DFT results

InCdTmCl6 [#163]
functional: r2SCAN+rVV10
distance between the nearest thulium and chlorine atoms: 2.60 angstrom
distance between the nearest cadmium and chlorine atoms: 2.63 angstrom
distance between the nearest indium and chlorine atoms: 3.13 angstrom

InKSiS4 [#63]
functional: r2SCAN+rVV10
electron effective mass along [001]: 0.18 m₀
electron effective mass along the b axis: 0.60 m₀
m_e* along a: 0.92 m₀